Calculated properties

Pt4Ta3C (R-3m, rhombohedral) by r2SCAN -> density 18.35 g/cm³, energy above competing phases 315 meV/atom, cohesive energy 7.24 eV/atom, states at Fermi level 0.75 per eV per atom